{"formula": "Bi1 In2 Sb1", "sg": "P-4m2", "xc": "HSE", "remark": "doubtful: it includes the strain energy of another functional's geometry", "formation energy referenced to the F-43m phases of InSb and InBi [meV atom⁻¹]": 5.709}
{"formula": "Bi1 In4 Sb3", "sg": "P-43m", "xc": "revTPSS", "remark": "doubtful: it includes the strain energy of another functional's geometry", "formation energy referenced to the F-43m phases of InSb and InBi [meV atom⁻¹]": 4.036}